Calculated properties

compound, symmetry, system, functional, remark, limiting driving force for water splitting at pH 7 on the most stable surface (G0W0) [eV]
KAlTe2, I4/mcm, (110) surface, band alignment in G0W0 (on r²SCAN's bands), about 1.3 eV more on a face of like energy, -0.85